{"compound": "Hf₂RhZn", "system": "(110)-oriented slab, roughly 9 Å in thickness, outermost Rh sites occupied by Ir", "method": "GGA-PBEsol", "DOS near EF (about ±0.2 eV) [states/eV per atom]": 0.785}
{"compound": "ScCr₂Ga₄", "space_group": "I4/mmm, no. 139", "method": "r2SCAN+rVV10", "DOS near EF (about ±0.2 eV) [states/eV per atom]": 0.453, "spin polarization ratio near the Fermi energy [%]": 12.36, "largest single-site spin moment (m_max) [μB]": 1.028}
{"compound": "Ba₇F₁₂Cl₂", "space_group": "P6̄, no. 174", "system": "tellurium replacing chlorine (18-fold site), on 1 of 4 sublattice sites", "method": "GGA-PBEsol", "total magnetization of the cell [μB]": 1, "largest single-site spin moment (m_max) [μB]": 0.703}
{"compound": "LaRhSb₂", "space_group": "P4/nmm, no. 129", "method": "GGA-PBEsol", "bulk elastic modulus [GPa]": 79}
{"compound": "Sr₂TcO₄", "system": "(001)-oriented slab, with a thickness of about 13 Å", "method": "LDA", "electron work function [eV]": 1.90}
{"compound": "Ba₄Mg₃Ag", "space_group": "P4/mmm, no. 123", "system": "(1 1 0) surface plane, 14.8 Å thick film", "method": "r²SCAN", "electron work function [eV]": 2.50}
{"compound": "NiRhF₆", "space_group": "R3̄, no. 148", "system": "(101̄0) surface plane, 5.7 Å thick film", "method": "HSE06", "calculated Eg [eV]": 2.23}
{"compound": "IrCuO₃", "space_group": "C2/m, no. 12", "method": "r²SCAN", "DOS near EF (about ±0.4 eV) [states/eV per atom]": 0.628}
{"compound": "CoPdNi₂", "space_group": "P3m1, no. 156", "method": "GGA-PBEsol", "longitudinal acoustic velocity (polycrystalline average) [km/s]": 5.732, "polycrystalline shear wave velocity [km/s]": 2.883, "Debye temperature ΘD from the average sound velocity [K]": 424.5}
{"compound": "Y₂PdCu₃Ga₄", "space_group": "P4̄m2, no. 115", "system": "neutral yttrium vacancy, calculated in a cell of 30 atoms", "method": "r²SCAN", "DOS near EF (about ±0.4 eV) [states/eV per atom]": 0.451}
{"compound": "Sr₂Cu", "system": "(110)-oriented slab, roughly 8 Å in thickness, outermost Cu sites occupied by Pd", "method": "GGA-PBEsol", "electron work function [eV]": 2.65}
{"compound": "Ir5Rh4", "space_group": "I4/mmm", "system": "(100) surface, 16.1 Å film", "method": "optB88-vdW", "DOS near EF (about ±0.2 eV) [states/eV per atom]": 1.196}
{"compound": "HfTi₂Te₆", "system": "vanadium replacing titanium in a sheet, on 1 of 8 sublattice sites", "method": "r²SCAN", "electron work function [eV]": 5.14}
{"compound": "yttrium tantalate", "space_group": "I4₁md, no. 109", "system": "(1 0 0) surface plane, 10.4 Å thick film", "method": "r²SCAN", "EA [eV]": 3.62}
{"compound": "ordered Ga₀.₈Al₀.₂As", "space_group": "I4̄, no. 82", "system": "(1 0 0) surface plane, 18.0 Å thick film", "method": "GGA-PBEsol", "EA [eV]": 3.73}
{"compound": "MoCuAl₄", "space_group": "P4/mmm, no. 123", "system": "manganese replacing copper, on 1 of 4 sublattice sites", "method": "r2SCAN+rVV10", "DOS near EF (about ±0.4 eV) [states/eV per atom]": 0.497, "spin polarization ratio near the Fermi energy [%]": -6.33, "total magnetization of the cell [μB]": 4.871, "largest single-site spin moment (m_max) [μB]": 3.211}
{"compound": "MgPt₇", "space_group": "Fm3̄m, no. 225", "system": "palladium replacing platinum (next to 12 Pt), on 1 of 28 sublattice sites", "method": "r²SCAN", "substitution energy E_sub [eV]": 0.04}
{"compound": "ceria (CeO₂)", "space_group": "Fm3̄m, no. 225", "system": "(3 1 1) surface plane, 9.8 Å thick film", "method": "HISS", "remark": "doubtful: it includes the strain energy of another functional's geometry", "surface energy [J/m^2]": 1.68, "measured": "CeO2 (Fm-3m): mean surface energy 0.86 J/m² (surface enthalpy, hydrated surface, averaged over facets, calorimetry on nanoparticles)"}
{"compound": "Sn₃S₃Se₂Te", "space_group": "Cm, no. 8", "system": "isolated sheet, 2-layer stack", "method": "HSE12s+SOC", "calculated Eg^dir [eV]": 0.379}
{"compound": "V4AgGaC2", "space_group": "P-6m2", "method": "MACE-MPA-0 (machine-learned potential)", "minimum optical phonon frequency ω_min at the Γ point (imaginary modes negative) [1/cm]": 66.04}
{"compound": "Pb5Se2Te3", "space_group": "R-3m", "system": "(11-20) surface, 8.9 Å film", "method": "HSE06", "EA [eV]": 3.56}
{"compound": "Zr2TiC3", "space_group": "I4/mmm", "method": "PBEsol+DMFT", "largest lasting magnetic moment of any d shell in the paramagnetic regime [μB]": 0.000, "largest instantaneous d-electron local moment [μB]": 1.475}
{"compound": "Rb₂TeO₂F₄", "space_group": "I4/m, no. 87", "system": "(1 0 1) surface plane, 10.2 Å thick film", "method": "HISS+SOC", "calculated Eg [eV]": 6.48}
{"compound": "Sr2MgGa3Sn4", "space_group": "C222", "method": "r2SCAN-L", "DOS near EF (about ±0.4 eV) [states/eV per atom]": 0.360}
{"compound": "Ti₂PtNiGe₂", "space_group": "Pm, no. 6", "system": "neutral germanium vacancy (site 4 of 8), 48-site supercell, all Δμ = 0 relative to the elemental phases", "method": "r²SCAN", "ΔEf [eV]": 4.03}
{"compound": "LuB₂C", "space_group": "Pbam, no. 55", "system": "(1 0 0) surface plane, 13.3 Å thick film", "method": "GGA-PBEsol", "surface energy [J/m^2]": 2.89}
{"compound": "Ba₅Zn₄Ga", "space_group": "P4/mmm, no. 123", "system": "(1 1 0) surface plane, 11.3 Å thick film", "method": "LDA", "electron work function [eV]": 1.35}
{"compound": "SrNbNO₂", "space_group": "I4cm, no. 108", "method": "MACE-MPA-0+D3(BJ) (machine-learned potential)", "bulk elastic modulus [GPa]": 151}
{"compound": "ScNbP", "space_group": "Pnma, no. 62", "system": "(0 1 0) surface plane, 10.6 Å thick film", "method": "PET-OMat-S (machine-learned potential)", "surface energy [J/m^2]": 1.89}
{"compound": "Pt₁₁Al₅", "space_group": "P2/m, no. 10", "system": "neutral aluminum vacancy (next to 2 Al and 10 Pt), calculated in a cell of 32 atoms", "method": "HISS", "DOS near EF (about ±0.4 eV) [states/eV per atom]": 0.349}
{"compound": "ordered InSe₀.₅S₀.₅", "space_group": "P6₃mc, no. 186", "system": "isolated sheet, number of layers: 1", "method": "HSE06+D3", "calculated Eg [eV]": 2.50}
{"compound": "Zr₁₀Ga₃Bi₃", "space_group": "P6̄2m, no. 189", "system": "neutral bismuth on the zirconium site (next to 3 Bi, 2 Ga and 10 Zr), calculated in a cell of 32 atoms", "method": "TM", "DOS near EF (about ±0.4 eV) [states/eV per atom]": 0.700}